Computed values

Li4Zn3S5 (R3m), P atom occupying a S lattice site
functional: the study of a defect (r²SCAN, along one configuration coordinate)
defect's Huang-Rhys factor: 16.0

PbCu2HgTe4 (I-42m)
functional: r²SCAN+rVV10
bulk modulus: 49 GPa

Th2N2Te (I4/mmm)
functional: a search for surface states (r²SCAN)
calculated semilocal surface band gap: 1.72 eV

HfMoO5 (C2/c), (11-1) surface
functional: r2SCAN
surface energy: 0.65 J/m²